Calculated properties

crystal; symmetry; case; theory; non-dissociative H2 adsorption energy with the r2SCAN functional [eV]
Rh4Zr3Te4 (rhodium zirconium telluride); #121; (100) facet; r2SCAN; -0.71